| formula | case | functional | remark | C_Q(⁷¹Ga) [MHz] |
|---|---|---|---|---|
| amorphous InGaZnO4 (a-InGaZnO4) | Ga atom (bonded to 4 O; 3.57 Å from the defect) at an O vacancy holding two H (charge 0; as two H on metals; the missing O was bonded to 2 In, 1 Ga and 1 Zn; nearest metals Ga at 2.1 Å, In at 2.2 Å, Zn at 2.3 Å, In at 2.5 Å and Zn at 3.2 Å) | LAK on r2SCAN geometries | such values missed their lab check; a learned potential made the glass | -22.0 |